Crystal	Space group	Case	Functional	Result
Ti2NbN3	Immm	-	PBEsol	electronic DOS in a window of about ±0.2 eV centered on the Fermi energy 0.422 states/eV per atom
ordered Ge0.5Sn0.5O2	Cmmm	(010) surface plane, t_film = 6.6 Å	PBE	mean nearest-neighbour (NN) spacing 1.946 angstrom; film thickness t from the outermost nuclear positions 6.101 angstrom; minimum interatomic distance 1.859 angstrom